Calculated properties

r2SCAN meta-GGA run on Nb5BiO4 [P4/mmm, #123] finished: magnetic moment per atom = 0.0 μB per atom